Simulation summary

PBEsol predicts that ordered Pd2Al1.5Ga1.5 [Pm] (Pm configuration, 50% heteroatomic pairs) has an atomic volume of 16 Å3/atom. PBEsol gives the tungsten chromium oxide W3CrO12 [Cm] an atomic volume of 14 Å3/atom. SevenNet-0 (machine-learned potential) gives ZnInAsSe [R3m] an atomic volume of 27 Å3/atom. PBEsol gives CrRh6Ru intermetallic [P4/mmm] an atomic volume of 13 Å3/atom.